First-principles data

[HSE] HfGe2O6 (C2/c), (100) surface, ending in O over Hf, from the bulk band edges: E_vac − E_CBM = 3.16 eV
[r²SCAN] Ca2PO3N(100) (Pnma), terminated by CaN over half a layer of O, P and Ca, from the bulk band edges: E_vac − E_CBM = 0.66 eV
[r²SCAN] La6Ti3S14 (P3), (01-11) surface, ending in LaS over LaS and S, from the bulk band edges: E_vac − E_CBM = 2.49 eV
[HSE] ZrS (I41md), (101) surface, ending in S over Zr, from the bulk band edges: E_vac − E_CBM = 3.68 eV
[r²SCAN] InF2(111) (C2/c), terminated by F over F, from the bulk band edges: E_vac − E_CBM = 3.95 eV
[r²SCAN+U] Mn3WO6(02-21) (R-3), terminated by O over W, from the bulk band edges: E_vac − E_CBM = 3.36 eV
[HSE] Sr2YGaS5(010) (Cmc21), terminated by S over S, from the bulk band edges: E_vac − E_CBM = 4.32 eV
[r²SCAN+rVV10] BaLaCuSe3 (Pnma), (001) surface, ending in Ba over Se, from the bulk band edges: E_vac − E_CBM = 1.59 eV
[HSE] Ba3Ge2B6O16(001) (P-1), terminated by O over Ge, O, O and O, from the bulk band edges: E_vac − E_CBM = 4.75 eV
[r²SCAN+U] barium manganese fluoride(100) (Cmc21), terminated by half a layer of BaMnF4 over BaMnF4, from the bulk band edges: E_vac − E_CBM = 0.56 eV
[r²SCAN] anti-Ruddlesden–Popper Ca4As2O (I4/mmm), (101) surface, ending in CaO over Ca, from the bulk band edges: E_vac − E_CBM = 0.96 eV
[HSE] WOF3(100) (P212121), terminated by F (out of OF) over F, F, W, O (out of OF), OF, W, F, F, F, F, W, OF and OF, from the bulk band edges: E_vac − E_CBM = 6.92 eV
[r²SCAN+rVV10] CdZn2Te3(010) (Cc), terminated by CdZnTe over Te, from the bulk band edges: E_vac − E_CBM = 3.85 eV
[r²SCAN] SrP3(110) (C2/m), terminated by Sr over P, from the bulk band edges: E_vac − E_CBM = 3.04 eV
[r²SCAN+U] MnSnGeO6(101) (P42nm), terminated by O over MnO, from the bulk band edges: E_vac − E_CBM = 6.50 eV
[r²SCAN+rVV10] Sr2MnSb2 (Pnma), (100) surface, ending in half a plane of Sb over 2 Sb and Mn, from the bulk band edges: E_vac − E_CBM = 3.89 eV
[HSE] Sr4Hf3SnO12(010) (P-1), terminated by 2 O over SrO, from the bulk band edges: E_vac − E_CBM = 1.39 eV
[r²SCAN+rVV10] orthorhombic SiS2 (Ibam), (010) surface, ending in S over Si, from the bulk band edges: E_vac − E_CBM = 3.33 eV
[r²SCAN+rVV10] Ba2Mg2P3(001) (C2/m), terminated by P over Ba, from the bulk band edges: E_vac − E_CBM = 2.40 eV
[HSE] BaSnS3(112) (Pnma), terminated by 2 S over 2 S and Sn, from the bulk band edges: E_vac − E_CBM = 4.19 eV
[HSE] Mg4P6N12Se(211) (I-43m), terminated by half a layer of N over 2 P, from the bulk band edges: E_vac − E_CBM = 1.61 eV
[HSE] Sb2Te3 (P-3m1), (01-13) surface, ending in Te over Sb, from the bulk band edges: E_vac − E_CBM = 4.13 eV
[HSE] Sr4Zn3F14(11-20) (P-62m), terminated by 2 F over 2 F and Sr4F2, from the bulk band edges: E_vac − E_CBM = 1.53 eV
[HSE] FeRuO4(001) (P21/c), terminated by O over O and FeRu, from the bulk band edges: E_vac − E_CBM = 5.53 eV
[r²SCAN+rVV10] HgGeSe(010) (Pmn21), terminated by Ge over Se, from the bulk band edges: E_vac − E_CBM = 4.42 eV
[r²SCAN+rVV10] SrCaAuBi (F-43m), (110) surface, ending in SrCaAuBi over SrCaAuBi, from the bulk band edges: E_vac − E_CBM = 2.81 eV
[r²SCAN] eulytine-type bismuth germanate(110), terminated by O over half a layer of Bi, O and Ge, from the bulk band edges: E_vac − E_CBM = 2.64 eV
[r²SCAN+rVV10] C24H22Na2O12P4(110) (P-1), terminated by H (out of H3C2PO) over 2 O, HO, half a layer of H, half a layer of H, HC, P, H2C2PO (out of H3C2PO) and C, from the bulk band edges: E_vac − E_CBM = 3.92 eV
[r²SCAN] Li7NbO6(11-26) (R3), terminated by 2 O over Li4NbO, from the bulk band edges: E_vac − E_CBM = 1.10 eV
[HSE] AgMg2InS4 (I-42m), (001) surface, ending in half a plane of AgIn over 2 S, from the bulk band edges: E_vac − E_CBM = 4.68 eV
[r²SCAN] orthorhombic ZnSiN2 (Pna21), (100) surface, ending in N over ZnSi, N and N, from the bulk band edges: E_vac − E_CBM = 2.54 eV
[r²SCAN] Sr3CaCu4O8(010) (Pmmm), terminated by Sr3CaO4 over Cu4O4, from the bulk band edges: E_vac − E_CBM = 2.68 eV